First-principles data

PBEsol predicts that a neutral Au-on-Se antisite (next to 2 Cr and 1 Se) in CrAuSe4 in P2/m (24-atom cell, from the pure elements) has a formation energy of 1.22 eV.

MS-B86bl predicts that As_Mg^0 (site 1 of 3) in CsMg3CdAs3 in Pmm2, #25 (32-atom cell, chemical potentials of the pure elements) (remark: doubtful: it includes the strain energy of another functional's geometry) has a formation energy of 2.22 eV.

HSE06 predicts that a neutral Au vacancy in PdAu in C2/m (36-atom cell, Pd-rich) (remark: doubtful: it includes the strain energy of another functional's geometry) has a formation energy of 1.18 eV.

HSE06 gives V_In^0 (9-fold site) in PtIn5 in I4/mcm, #140 (supercell of 24 atoms, under platinum-rich conditions) (remark: doubtful: it includes the strain energy of another functional's geometry) a formation energy of 0.26 eV.

PBEsol gives V_W^0 in W2Si in I4/mcm, #140 (supercell of 24 atoms, under silicon-rich conditions) a formation energy of 1.71 eV.

SevenNet-l3i5 (machine-learned potential) gives Sr_La^0 (site 3 of 3) in SrLa3Ti4O12 in Pmm2, #25 (40-atom cell, chemical potentials of the pure elements) a formation energy of 0.24 eV.

AM05 predicts that a neutral Zn-on-Zr antisite in ZrZn3 in Pm-3m (32-atom cell, Zr-rich) (remark: doubtful: it includes the strain energy of another functional's geometry) has a formation energy of 2.25 eV.

PET-OMAD-S (machine-learned potential) predicts that V_Ga^0 (next to 6 Ga, 4 Pt and 4 Ru) in Ru2PtGa3 in P4/mmm, #123 (24-atom cell, chemical potentials of the pure elements) has a formation energy of 2.40 eV.

WC gives V_Ba^0 in BaAu2SiSe4 in I222, #23 (32-atom cell, chemical potentials of the pure elements) (remark: doubtful: it includes the strain energy of another functional's geometry) a formation energy of 6.30 eV.

LDA gives a neutral Ni-on-Al antisite in MgNi2Al in Fm-3m (32-atom cell, from the pure elements) (remark: doubtful: it includes the strain energy of another functional's geometry) a formation energy of 1.73 eV.

r²SCAN+D3(BJ) predicts that V_Si^0 in Pd5Si in Cmcm, #63 (supercell of 36 atoms, under silicon-rich conditions) has a formation energy of 2.55 eV.

PBEsol predicts that a neutral Ir vacancy in Ti2Fe2IrRhAl2 in P-4m2 (32-atom cell, from the pure elements) has a formation energy of 3.59 eV.

PET-OMat-S (machine-learned potential) predicts that V_Sb^0 in Ni2SnSb in P-6m2, #187 (32-atom cell, chemical potentials of the pure elements) has a formation energy of 2.45 eV.

PBEsol gives a neutral In interstitial in MgIn8Bi6 in R-3 (30-atom cell, from the pure elements) a formation energy of -0.17 eV.

LDA gives H_i^0 in SnGe5 in P21, #4 (supercell of 24 atoms, under tin-rich conditions) (remark: doubtful: it includes the strain energy of another functional's geometry) a formation energy of 0.43 eV.

PBEsol predicts that V_Se^0 (3-fold site) in In2Se5 in I4/m, #87 (supercell of 28 atoms, under indium-rich conditions) has a formation energy of 0.75 eV.